formula & space group & functional & result \\
\hline
Dy$_3$Ir$_3$Ga$_8$ & No. 71 & r²SCAN & shear modulus 61 GPa; Young's modulus 156 GPa \\
ZnAlAsS & No. 29 & DD-r2SCANH with spin-orbit coupling & excess of the least direct gap over the band gap by DD-r2SCANH 0.00 eV \\